BCl₂H₈InNa₄O₈ [#115] / PBE0 (remark: doubtful: it includes the strain energy of another functional's geometry) / formation energy referenced to the P4/nmm phases of Na₂H₄BO₄Cl and Na₂H₄InO₄Cl: 1.012 meV/atom